Simulation summary

Tl3At2Br [No. 71] / r2SCAN shifted to the HSE06 gap + spin-orbit coupling / calculated absorption onset relative to the band gap: 0.03 eV / optical absorption edge at 10 μm⁻¹ (direct transitions only): 2.23 eV / absorption coefficient at 589 nm from direct transitions: 7.5 per μm / ideal solar cell efficiency for a 0.5 μm thick absorber with direct absorption only: 28.9 %
C9H8O4S [No. 2] / r2SCAN+rVV10 / Pugh ratio (K/G): 2.51 / vl: 3.88 km s⁻¹ / S-wave velocity VS: 1.98 km s⁻¹ / mean sound velocity vm: 2.22 km s⁻¹ / Debye characteristic temperature: 308 K / glass limit of κ_lat: 0.95 W/m-K